{"compound": "Co1 Ni2 Rh1 Ru2", "space_group": "Cm, no. 8", "system": "under an applied pressure of 8 GPa", "method": "DFT (PBEsol)", "longest distance from Rh to its first shell of neighbours [Å]": 2.619, "change in volume [%]": -2.708}
{"compound": "La1 Rh4 Si4 Sm1", "space_group": "Cmmm, no. 65", "system": "(010) plane strained biaxially by -1%", "method": "DFT (PBEsol)", "longest distance from Rh to its first shell of neighbours [Å]": 2.382, "strain normal to the (010) plane [%]": 0.925}
{"compound": "HRhS2", "space_group": "Pmn21", "system": "+0.8% biaxial strain in the (010) plane", "method": "HSE06+D3", "longest distance from Rh to its first shell of neighbours [Å]": 2.388, "strain normal to the (010) plane [%]": -0.909}
{"compound": "Co4 Rh4 W1", "space_group": "Cm, no. 8", "system": "(100) plane strained biaxially by +1%", "method": "DFT (PBEsol)", "longest distance from Rh to its first shell of neighbours [Å]": 2.695, "strain normal to the (100) plane [%]": -0.615}
{"compound": "Fe2 La4 Os1 Rh1 Si8", "space_group": "Cm, no. 8", "system": "(001) plane strained biaxially by +1%", "method": "DFT (r2SCAN)", "longest distance from Rh to its first shell of neighbours [Å]": 2.402, "strain normal to the (001) plane [%]": -0.822}
{"compound": "Co13 Rh3", "space_group": "Cmm2, no. 35", "system": "(010) plane strained biaxially by +2%", "method": "DFT (PBEsol)", "longest distance from Rh to its first shell of neighbours [Å]": 2.701, "strain normal to the (010) plane [%]": -1.301}
{"compound": "Rh1 Sn1", "space_group": "Pnma, no. 62", "system": "(100) plane strained biaxially by -1.2%", "method": "DFT (r2SCAN)", "longest distance from Rh to its first shell of neighbours [Å]": 2.988, "strain normal to the (100) plane [%]": 1.196}
{"compound": "Rh5 Sn3", "space_group": "Cmmm, no. 65", "system": "(001) plane strained biaxially by -1.2%", "method": "DFT (r2SCAN)", "longest distance from Rh to its first shell of neighbours [Å]": 3.117, "strain normal to the (001) plane [%]": 1.198}
{"compound": "Mg1 Pt1 Rh6", "space_group": "C2/m, no. 12", "system": "under an applied pressure of 2.5 GPa", "method": "DFT (r2SCAN)", "longest distance from Rh to its first shell of neighbours [Å]": 2.745, "change in volume [%]": -1.028}
{"compound": "Cd2 La1 Rh1", "space_group": "Cmcm, no. 63", "system": "under uniaxial strain of +2% in the [010] direction", "method": "DFT (r2SCAN)", "longest distance from Rh to its first shell of neighbours [Å]": 3.240, "mean transverse strain [%]": -0.470}
{"compound": "Co6 Rh1 Ru1", "space_group": "Pmm2, no. 25", "system": "(001) plane strained biaxially by -1%", "method": "DFT (PBEsol)", "longest distance from Rh to its first shell of neighbours [Å]": 2.563, "strain normal to the (001) plane [%]": 0.770}
{"compound": "Al3 Cu1 Rh4", "space_group": "Pmmm, no. 47", "system": "under an applied pressure of 3 GPa", "method": "DFT (r2SCAN)", "longest distance from Rh to its first shell of neighbours [Å]": 2.981, "change in volume [%]": -1.353}
{"compound": "Al3 Mg1 Rh4", "space_group": "Cmmm, no. 65", "method": "DFT (r2SCAN)", "longest distance from Rh to its first shell of neighbours [Å]": 3.095}
{"compound": "Pt4 Rh3", "space_group": "Immm, no. 71", "method": "DFT (r2SCAN)", "longest distance from Rh to its first shell of neighbours [Å]": 2.797}
{"compound": "Rh1 Sn2", "space_group": "Cmce, no. 64", "method": "DFT (r2SCAN)", "longest distance from Rh to its first shell of neighbours [Å]": 2.908}
{"compound": "Rh3AgCu2Al2", "space_group": "Pmmm", "system": "+0.8% uniaxial strain along [010]", "method": "DFT (r2SCAN)", "longest distance from Rh to its first shell of neighbours [Å]": 2.645, "mean transverse strain [%]": -0.220}